Within r2SCAN, an In atom (bonded to 6 O; 3.92 Å from the defect) at interstitial H (charge -1; as a hydroxyl; nearest metals Zn at 2.2 Å, Zn at 2.3 Å, In at 2.5 Å, In at 2.6 Å and In at 2.7 Å) in non-crystalline InGaZnO4 formed by cooling at 270 kelvin per picosecond (remark: such values missed their lab check, which had only other elements; a learned potential made the glass; metals trap two of the electrons, and in HSE06 such forms are almost never as stable as charge +1; includes a lasting rearrangement of the glass) is found to have a quadrupole coupling C_Q of ¹¹⁵In of -174 MHz and a field-gradient asymmetry η of 0.25.